Calculated properties

* Mo (Im3̄m), kink in the [11̄1]-oriented step on the (110) surface, for the molybdenum atom having 11 neighbors in a 3.25 Å radius, on the unreconstructed high-index (15 10 3̄) face with one kink every 9.9 Å and 8.7 Å wide terraces: PBEsol z − z_bulk (z along the outward normal of the vicinal surface) -0.02 Å, average relative bond-length change Δd/d_bulk -0.6 %, centre of the occupied d band (εd − EF) -2.30 eV
* NiSi₂, close-packed A-step edge (square microfacet) on the (111) face, fluorite-type, stepped (112) surface, no reconstruction, full Si-Ni-Si terrace termination, terrace width = 8.8 Å, step height = 1 layer, minimum-energy edge (PBEsol, mid-range μ), CN_min = 5 (Si), stoichiometric, values for Ni with CN = 5 (r_cut = 2.80 Å): PBEsol z − z_bulk (z along the outward normal of the vicinal surface) -0.17 Å, average relative bond-length change Δd/d_bulk -2.9 %, centre of the occupied d band (εd − EF) -2.51 eV
* NiAl (Pm3̄m), step running parallel to [011] on Al-terminated (100) terraces, unreconstructed, one layer high, from the vicinal (5 -1 1) surface with terraces 10.1 Å wide, third lowest-energy edge termination in PBEsol at midway chemical potentials, whose least coordinated atom is Al with 4 neighbours, with 1 more Al atom per period than the crystal and its terraces would have, for the Al atom with 8 neighbours within 2.98 Å: PBEsol z − z_bulk (z along the outward normal of the vicinal surface) -0.10 Å, average relative bond-length change Δd/d_bulk -0.6 %
* Cu (Fm3̄m), ledge along [011] on the (100)-oriented surface, unreconstructed monatomic step, vicinal (5 1̄ 1) surface, terrace width 6.3 Å, Cu atom with coordination number 7 (cutoff 3.03 Å): PBEsol z − z_bulk (z along the outward normal of the vicinal surface) -0.12 Å, average relative bond-length change Δd/d_bulk -1.8 %, centre of the occupied d band (εd − EF) -2.40 eV
* MoSi₂, ledge along [33̄1] on the (110)-oriented surface, C11b structure, unreconstructed, one layer high, from the vicinal (4 3 -3) surface with terraces 7.9 Å wide, for the Mo atom with 6 neighbours within 3.13 Å: PBEsol z − z_bulk (z along the outward normal of the vicinal surface) -0.11 Å, average relative bond-length change Δd/d_bulk -3.1 %, centre of the occupied d band (εd − EF) -2.18 eV
* Ru (P63/mmc), step along [-12-10] (that of faces tilted towards (0001)) on the (10-11) surface, unreconstructed, terrace ending in a close pair of planes, one layer high, from the vicinal (30-34) surface with terraces 15.6 Å wide, second lowest-energy edge termination in PBEsol, whose least coordinated atom is Ru with 7 neighbours, for the Ru atom with 11 neighbours within 3.15 Å: PBEsol z − z_bulk (z along the outward normal of the vicinal surface) 0.04 Å, average relative bond-length change Δd/d_bulk -0.5 %, centre of the occupied d band (εd − EF) -3.13 eV
* CoSi2, open step along [11-2] on the (111) surface, fluorite structure, unreconstructed, terrace ending in a whole Si-Co-Si layer, one layer high, from the vicinal (153) surface with terraces 5.6 Å wide, lowest-energy edge termination in PBEsol at midway chemical potentials, whose least coordinated atom is Si with 5 neighbours, with 1 more Si atom per period than the crystal and its terraces would have, for the Co atom with 7 neighbours within 2.76 Å: PBEsol z − z_bulk (z along the outward normal of the vicinal surface) 0.06 Å, average relative bond-length change Δd/d_bulk 0.0 %, centre of the occupied d band (εd − EF) -2.21 eV
* (011̄2) LiNbO₃ surface (R3c), LiNbO3-type structure, 18.7 Å slab, relaxed in the 1×1 cell, cut between atomic planes 0.98 Å apart, with Li outermost on one side and O on the other, on the side cut with Li outermost, for the Nb atom 1.85 Å below the outermost atom: r²SCAN (remark: may depend on the slab's thickness) outward displacement from the ideal bulk position 0.08 Å, lateral displacement relative to the bulk-terminated position 0.04 Å, q_Bader 2.81 e, minimum Nb-O distance 1.824 Å
* Rh (Fm3̄m), close-packed A-step edge (square microfacet) on the (111) face, unreconstructed monatomic step, vicinal (335) surface, terrace width 8.5 Å, Rh atom with coordination number 7 (cutoff 3.20 Å): PBEsol z − z_bulk (z along the outward normal of the vicinal surface) -0.13 Å, average relative bond-length change Δd/d_bulk -1.9 %, centre of the occupied d band (εd − EF) -2.31 eV
* TiN (Fm3̄m), triangular-microfaceted close-packed step (B step) between N-terminated (111) terraces, unreconstructed monolayer-high step on vicinal (221) with 8.6 Å wide terraces, second most favorable edge termination in PBEsol at the midpoint of the chemical potential range, 2-fold N as its least coordinated atom, 0.33 extra N atoms per step repeat over bulk plus terraces, at the 2-fold coordinated N atom with a 2.53 Å bond cutoff: PBEsol z − z_bulk (z along the outward normal of the vicinal surface) 0.02 Å, average relative bond-length change Δd/d_bulk -14.4 %
* (100) Al₃Sc surface (Pm3̄m), L12 structure, 16.3 Å slab, relaxed in the 1×1 cell, cut between atomic planes 2.04 Å apart, with Al and Sc outermost on one side and Al on the other, on the side cut with Al and Sc outermost, for the outermost Sc atom: r²SCAN outward displacement from the ideal bulk position 0.05 Å, lateral displacement relative to the bulk-terminated position 0.00 Å, q_Bader 1.31 e, minimum Sc-Al distance 2.891 Å
* RuAl (Pm3̄m), step running parallel to [010] on Al-terminated (100) terraces, vicinal (301), terrace width = 8.9 Å, step height = 1 layer, unreconstructed, minimum-energy edge termination (PBEsol, midpoint μ), CN_min = 6 (Al), Al excess vs bulk + terraces = 0.5 atoms/period, site: Al with CN = 12, r_cut = 3.09 Å: PBEsol z − z_bulk (z along the outward normal of the vicinal surface) -0.06 Å, average relative bond-length change Δd/d_bulk -1.0 %